{"formula": "MnSn", "sg": "P6/mmm", "case": "(10-11) surface, 4.2 Å film", "xc": "DFT (PBEsol)", "remark": "doubtful", "density of states within about 0.2 eV of the Fermi level [states/eV per atom]": 0.978, "spin polarisation near the Fermi level [%]": -43.85}